U3Si2C2 [I4/mmm] | DFT-r2SCAN | magnetic moment per atom: 0.21 μ_B/atom
Cu2InAlSe4 [I-4], Mg_Al, in the growth regime where the defect forms most readily | r²SCAN with HSE06 band edges | formation energy (E_F = E_g/2): 0.26 eV
GaSiSe [R-3m] | r²SCAN+rVV10 | out-of-plane distance between a layer's outermost nuclei: 7.83 Å | layer strain upon isolation from the bulk: 0.0 % | bulk interlayer spacing: 11.11 Å | minimum interlayer atom–atom distance: 3.94 Å
Li2FeBr4 [Cmmm], (201) surface plane, Br termination above Li2FeBr2, from the bulk band edges | r²SCAN+U | ionisation energy: 6.53 eV